DFT results

## α-cristobalite SiO2(101) with 4.9 single silanols per nm², reaction O-AlMeCl* + N2H4 → O-AlCl(NHNH2)* + CH4 (co-reactant's ligand exchange; following O-H* + AlMe2Cl → O-AlMeCl* + CH4; the grafted Al is bonded to one O and one OH of the surface), 1.63 nm² cell
HSE06-D3(BJ)//r2SCAN+rVV10 results
lowest unoccupied orbital energy of the slab on the vacuum scale after the step, once any gaseous product has left: -1.65 eV